Simulation summary

Task: estimate the PET-OMAD-S (machine-learned potential) result for Ga substituting for Ge in Ti4Co7Ge6 (space group Im-3m) (1 in 12).
Answer: substitutional energy 0.43 eV

Q: What does HSE06 hybrid DFT give for a Cd_Sb center in SnSbAs₂ (space group R3m, no. 160) (1 in 7) (remark: doubtful: it includes the strain energy of another functional's geometry)?
A: The substitutional energy is 0.00 eV.

Task: estimate the DFT-LDA result for an In_Tl center in ScTlGeBr₆ (space group P312, no. 149) (1 in 6) (remark: doubtful: it includes the strain energy of another functional's geometry).
Answer: substitutional energy 0.35 eV

Task: estimate the r²SCAN+rVV10 result for a Zn_Li center (site 2 of 2) in Li₂CaHfF₈ (space group I4̄, no. 82) (1 in 4).
Answer: substitutional energy 5.16 eV